[PBEsol (partly with r2SCAN force constants) + T-matrix and Boltzmann transport] zinc-blende aluminum arsenide, antimony substitutional on aluminum, charge +2, no free-carrier scattering, 1e20 defects/cm³ (remark: the same calculation in r2SCAN missed its lab check on dopants that give free carriers; the defect's scattering is probably a little low; from a small supercell, whose images affect the defect strongly): reduction of the lattice thermal conductivity at 300 K = 58 %, added thermal resistivity at 300 K = 20 m K/kW
[r2SCAN + T-matrix and Boltzmann transport] β-silicon carbide, tungsten substitutional on carbon, charge +4, W relaxed off the site, like an interstitial beside a vacancy, no free-carrier scattering, 1e20 defects/cm³ (remark: this method missed its lab check on dopants that give free carriers; the defect's scattering is probably a little low; may not be converged in the phonon mesh): reduction of the lattice thermal conductivity at 300 K = 79 %, added thermal resistivity at 300 K = 7.6 m K/kW
[HSE06 (partly with r2SCAN force constants) + T-matrix and Boltzmann transport] indium gallium zinc oxide (ZnInGaO4) (R3m, rhombohedral), oxygen monovacancy (V_O), ordered model, (3 Ga + 1 Zn)-coordinated O site, charge +2, no free-carrier scattering, 1e20 defects/cm³, averaged over directions (remark: the same calculation in r2SCAN missed its lab check on dopants that give free carriers; the defect's scattering is probably a little low; the change in the bonds probably reaches beyond the atoms calculated; the real, disordered material conducts heat much less well; probably a little high, from the phonon mesh; a lower structure may have been missed; this charge state may not be the stable one): reduction of the lattice thermal conductivity at 300 K = 19 %, added thermal resistivity at 300 K = 9.5 m K/kW
[r2SCAN + T-matrix and Boltzmann transport] cubic boron nitride, ruthenium substitutional on boron, charge +1, no free-carrier scattering, 1e20 defects/cm³ (remark: this method missed its lab check on dopants that give free carriers; the defect's scattering is probably a little low): reduction of the lattice thermal conductivity at 300 K = 58 %, added thermal resistivity at 300 K = 1.7 m K/kW
[HSE06 (partly with r2SCAN force constants) + T-matrix and Boltzmann transport] zinc-blende gallium arsenide (F-43m, cubic), zirconium substitutional on gallium, charge +1, no free-carrier scattering, 1e20 defects/cm³ (remark: the same calculation in r2SCAN missed its lab check on dopants that give free carriers; the defect's scattering is probably a little low; from a small supercell, whose images affect the defect strongly): reduction of the lattice thermal conductivity at 300 K = 45 %, added thermal resistivity at 300 K = 18 m K/kW
[HSE06 (partly with r2SCAN force constants) + T-matrix and Boltzmann transport] zinc-blende boron phosphide, lanthanum substitutional on boron, neutral, La relaxed off the site, 1e20 defects/cm³ (remark: the same calculation in r2SCAN missed its lab check; from a small supercell, whose images affect the defect strongly; rough, as an atom is too loosely held to be harmonic; the force constants are rough): reduction of the lattice thermal conductivity at 300 K = 82 %, added thermal resistivity at 300 K = 8.2 m K/kW
[PBEsol (partly with r2SCAN force constants) + T-matrix and Boltzmann transport] periclase (magnesium oxide), chlorine substitutional on oxygen, charge +1, no free-carrier scattering, 1e20 defects/cm³ (remark: the same calculation in r2SCAN missed its lab check on dopants that give free carriers; the defect's scattering is probably a little low): reduction of the lattice thermal conductivity at 300 K = 21 %, added thermal resistivity at 300 K = 4.8 m K/kW
[HSE06 (partly with r2SCAN force constants) + T-matrix and Boltzmann transport] β-Ga2O3 (C2/m), As on Ga's site, octahedral Ga site, charge +2, no free-carrier scattering, 1e20 defects/cm³, averaged over directions (remark: the same calculation in r2SCAN missed its lab check on dopants that give free carriers; the defect's scattering is probably a little low; probably a little high, from the phonon mesh): reduction of the lattice thermal conductivity at 300 K = 7.4 %, added thermal resistivity at 300 K = 4.9 m K/kW
[PBEsol (partly with r2SCAN force constants) + T-matrix and Boltzmann transport] monoclinic ZrO2 (P21/c), Ga on Zr's site, charge -1, no free-carrier scattering, 1e20 defects/cm³, averaged over directions (remark: the same calculation in r2SCAN missed its lab check on dopants that give free carriers; the defect's scattering is probably a little low; the host's anharmonic force constants fit less well than usual): reduction of the lattice thermal conductivity at 300 K = 14 %, added thermal resistivity at 300 K = 15 m K/kW
[PBEsol (partly with r2SCAN force constants) + T-matrix and Boltzmann transport] hexagonal gallium nitride, gadolinium substitutional on gallium, neutral, 1e20 defects/cm³, averaged over directions (remark: the same calculation in r2SCAN missed its lab check; from a small supercell, whose images affect the defect strongly): reduction of the lattice thermal conductivity at 300 K = 59 %, added thermal resistivity at 300 K = 6.3 m K/kW
[HSE06 (partly with r2SCAN force constants) + T-matrix and Boltzmann transport] monoclinic HfO2 (P21/c), Ti on Hf's site, neutral, 1e20 defects/cm³, averaged over directions (remark: the same calculation in r2SCAN missed its lab check; the host's anharmonic force constants fit less well than usual): reduction of the lattice thermal conductivity at 300 K = 7.4 %, added thermal resistivity at 300 K = 6.2 m K/kW
[r2SCAN + T-matrix and Boltzmann transport] diamond (carbon), oxygen interstitial, neutral, 1e20 defects/cm³ (remark: this method missed its lab check; rough, as an atom is too loosely held to be harmonic): reduction of the lattice thermal conductivity at 300 K = 60 %, added thermal resistivity at 300 K = 0.64 m K/kW
[r2SCAN + T-matrix and Boltzmann transport] bixbyite In2O3 (Ia-3), B on In's site, C2-symmetric In site, neutral, B relaxed off the site, like an interstitial beside a vacancy, 1e20 defects/cm³ (remark: this method missed its lab check): reduction of the lattice thermal conductivity at 300 K = 32 %, added thermal resistivity at 300 K = 35 m K/kW
[r2SCAN + T-matrix and Boltzmann transport] wurtzite aluminum nitride (P6_3mc, hexagonal), silicon substitutional on aluminum, charge +1, no free-carrier scattering, 1e20 defects/cm³, averaged over directions (remark: this method missed its lab check on dopants that give free carriers; the defect's scattering is probably a little low): reduction of the lattice thermal conductivity at 300 K = 11 %, added thermal resistivity at 300 K = 0.35 m K/kW
[HSE06 (partly with r2SCAN force constants) + T-matrix and Boltzmann transport] zinc-blende GeSi (F-43m), Zr on Si's site, ordered model, neutral, Zr relaxed off the site, 1e20 defects/cm³ (remark: the same calculation in r2SCAN missed its lab check; from a small supercell, whose images affect the defect strongly; the real, disordered material conducts heat much less well): reduction of the lattice thermal conductivity at 300 K = 73 %, added thermal resistivity at 300 K = 20 m K/kW
[HSE06 (partly with r2SCAN force constants) + T-matrix and Boltzmann transport] ZB indium arsenide, hydrogen substitutional on arsenic, charge +2, H relaxed off the site, like an interstitial beside a vacancy, no free-carrier scattering, 1e20 defects/cm³ (remark: the same calculation in r2SCAN missed its lab check on dopants that give free carriers; the defect's scattering is probably a little low): reduction of the lattice thermal conductivity at 300 K = 66 %, added thermal resistivity at 300 K = 71 m K/kW
[HSE06 (partly with r2SCAN force constants) + T-matrix and Boltzmann transport] beta-silicon nitride, tin substitutional on silicon, charge -2, Sn relaxed off the site, like an interstitial beside a vacancy, no free-carrier scattering, 1e20 defects/cm³, averaged over directions (remark: the same calculation in r2SCAN missed its lab check on dopants that give free carriers; the defect's scattering is probably a little low; this method makes the pure crystal's conductivity far too high; a defect's relative effect may be much too large): reduction of the lattice thermal conductivity at 300 K = 69 %
[r2SCAN + T-matrix and Boltzmann transport] diamond cubic Si (Fd-3m), interstitial H, charge -1, no free-carrier scattering, 1e20 defects/cm³ (remark: this method missed its lab check on dopants that give free carriers): reduction of the lattice thermal conductivity at 300 K = 24 %, added thermal resistivity at 300 K = 2.0 m K/kW
[r2SCAN + T-matrix and Boltzmann transport] diamond-cubic germanium, aluminum interstitial, charge +1, no free-carrier scattering, 1e20 defects/cm³ (remark: this method missed its lab check on dopants that give free carriers): reduction of the lattice thermal conductivity at 300 K = 34 %, added thermal resistivity at 300 K = 8.4 m K/kW
[r2SCAN + T-matrix and Boltzmann transport] wurtzite beryllium oxide, boron substitutional on beryllium, charge +1, no free-carrier scattering, 1e20 defects/cm³, averaged over directions (remark: this method missed its lab check on dopants that give free carriers; the defect's scattering is probably a little low): reduction of the lattice thermal conductivity at 300 K = 28 %, added thermal resistivity at 300 K = 1.1 m K/kW
[r2SCAN + T-matrix and Boltzmann transport] α-alumina, chlorine substitutional on oxygen, charge +1, no free-carrier scattering, 1e20 defects/cm³, averaged over directions (remark: this method missed its lab check on dopants that give free carriers; the defect's scattering is probably a little low): reduction of the lattice thermal conductivity at 300 K = 14 %, added thermal resistivity at 300 K = 4.1 m K/kW
[r2SCAN + T-matrix and Boltzmann transport] cubic boron arsenide, chlorine substitutional on arsenic, neutral, 2 unpaired electrons, 1e20 defects/cm³ (remark: this method missed its lab check; leaves out scattering by the defect's spin or reorientation): reduction of the lattice thermal conductivity at 300 K = 91 %, added thermal resistivity at 300 K = 6.8 m K/kW
[r2SCAN + T-matrix and Boltzmann transport] zincite (zinc oxide), hydrogen substitutional on oxygen, charge +1, no free-carrier scattering, 1e20 defects/cm³, averaged over directions (remark: this method missed its lab check on dopants that give free carriers; the defect's scattering is probably a little low; rough, as an atom is too loosely held to be harmonic): reduction of the lattice thermal conductivity at 300 K = 45 %, added thermal resistivity at 300 K = 17 m K/kW